{"compound": "Sn3Mg2Y", "space_group": "Cmmm", "method": "r²SCAN", "mean Bader atomic volume of yttrium [Å³]": 17.5, "mean Bader atomic volume of magnesium [Å³]": 8.2, "mean Bader atomic volume of tin [Å³]": 37.2}
{"compound": "Ba21Ge2O5", "space_group": "Fd-3m", "method": "r²SCAN", "ρ [g/cm^3]": 4.33}
{"compound": "InZnAgTe3", "space_group": "Cm", "method": "r²SCAN+rVV10 shifted to the HSE06 gap", "RI (long-wavelength limit)": 2.92, "clamped-ion dielectric permittivity ε(∞)": 8.54, "refractive index at 589 nm": 3.28, "optical anisotropy Δn in the long-wavelength limit": 0.069, "birefringence at 589 nm": 0.503, "energy at which direct absorption first reaches 1 per micrometre [eV]": 1.31}
{"compound": "PdAg6F8", "space_group": "P-31m", "method": "r²SCAN", "electric field gradient Vzz at Ag [×10²¹ V/m²]": 5.19, "asymmetry parameter of the electric field gradient at Ag": 0.04}